[DFT-r2SCAN] YbP5O14 (C2/c): size of the spin moment per ytterbium atom with spin-orbit interaction included = 0.89 μB, net μ_spin (SOC) = 0.92 μB per formula unit
[DFT-r2SCAN] orthorhombic SrCo2SbN (Cmcm): size of the spin moment per cobalt atom with spin-orbit interaction included = 1.33 μB
[r2SCAN+U+rVV10] monoclinic Rb2HgFeBr6 (C2/m): size of the spin moment per iron atom with spin-orbit interaction included = 3.60 μB
[DFT-r2SCAN] rhombohedral Li2TlPuO6 (R3): size of the spin moment per plutonium atom with spin-orbit interaction included = 1.09 μB
[r2SCAN+rVV10] monoclinic Cs3NaU2Te6 (C2/m): size of the spin moment per uranium atom with spin-orbit interaction included = 2.08 μB, net μ_spin (SOC) = 3.83 μB per formula unit
[r2SCAN+U] triclinic Cu2Fe3P6TeO24 (P1): size of the spin moment per copper atom with spin-orbit interaction included = 0.38 μB, size of the spin moment per iron atom with spin-orbit interaction included = 4.02 μB, net μ_spin (SOC) = 4.00 μB per formula unit
[DFT-r2SCAN] orthorhombic Na3AmTa4O12 (Amm2): size of the spin moment per americium atom with spin-orbit interaction included = 5.94 μB, net μ_spin (SOC) = 6.27 μB per formula unit
[DFT-r2SCAN] trigonal MgIrAsO6 (P-31c): size of the spin moment per iridium atom with spin-orbit interaction included = 0.67 μB
[DFT-r2SCAN] tetragonal NiRhPt6 (P4/mmm): size of the spin moment per nickel atom with spin-orbit interaction included = 1.01 μB, size of the spin moment per rhodium atom with spin-orbit interaction included = 0.81 μB, size of the spin moment per platinum atom with spin-orbit interaction included = 0.30 μB, net μ_spin (SOC) = 3.48 μB per formula unit
[DFT-r2SCAN] rhombohedral Hf3Co8Pd (R3m): size of the spin moment per hafnium atom with spin-orbit interaction included = 0.29 μB, net μ_spin (SOC) = 10.37 μB per formula unit
[r2SCAN+rVV10] triclinic Fr2NiCrS4 (P-1): size of the spin moment per nickel atom with spin-orbit interaction included = 1.02 μB
[DFT-r2SCAN] monoclinic Hf2Cr3Si4 (P21/c): size of the spin moment per chromium atom with spin-orbit interaction included = 1.56 μB